Calculated properties

intermetallic TaCo$_{6}$Ga (space group Fm-3m, No. 225), (331) surface plane
functional: r²SCAN
surface energy: 2.4 J/m2